* titanium cadmium nitride (Ti3CdN) [Pm-3m], non-spin-polarized: DFT-r2SCAN heat of formation -0.90 eV per atom
* Ti2Ta2O9 [P2/m]: DFT-r2SCAN heat of formation -3.18 eV per atom
* barium aluminum oxide (Ba8Al16O31) [P312]: DFT-r2SCAN heat of formation -3.27 eV per atom
* tin molybdenum oxide (SnMo2O8) [C2]: vdW-DF3-opt2 heat of formation -1.92 eV per atom
* SrZnOSe [R3m]: rev-vdW-DF2 heat of formation -1.88 eV per atom
* lithium rhodium arsenide (Li2Rh3As) [P-3m1]: DFT-r2SCAN heat of formation -0.46 eV per atom
* KMgPO4 [P63]: DFT-PBEsol heat of formation -2.56 eV per atom
* indium bismuthide [P4/mmm]: DFT-r2SCAN heat of formation 0.09 eV per atom
* rubidium bismuth sulfide (RbBiS2) [R-3m]: DFT-r2SCAN heat of formation -0.91 eV per atom
* strontium gold antimonide (SrAuSb) [P63/mmc]: DFT-r2SCAN heat of formation -1.02 eV per atom
* NbNCl [Pmmn]: DFT-r2SCAN heat of formation -1.35 eV per atom
* RbTlSnTeS2 [Pnma]: optB86b-vdW heat of formation -0.61 eV per atom